At the r2SCAN level, Ni-site Bi in amorphous Ni50Zr50 (sample mean, one value per site) (remark: this method missed its lab check; a learned potential made the glass; only 1 site gave a value; sites were chosen for an easy hop of the host's atom) shows a vacancy-hop activation energy relative to Ni self-diffusion (migration barrier difference minus binding energy) of -0.54 eV.

At the RPBE on r2SCAN geometries level, Ni-site Zn in amorphous Ni50Ta50 (sample mean, one value per site) (remark: the same calculation in r2SCAN missed its lab check; a learned potential made the glass; only 2 sites gave a value; sites were chosen for an easy hop of the host's atom) shows a vacancy-hop activation energy relative to Ni self-diffusion (migration barrier difference minus binding energy) of -0.01 eV.